DFT-PBEsol gives CdNaF$_3$ (Pm$\bar{3}$m, No. 221) (remark: doubtful) a hole mass (harmonic mean over directions) of 0.980 m_e.
MGGAC gives ZrHfPb$_2$O$_6$ (P4/mmm, No. 123) (in the Pb$_2$HfTiO$_6$ lattice) a hole mass (harmonic mean over directions) of 0.430 m_e.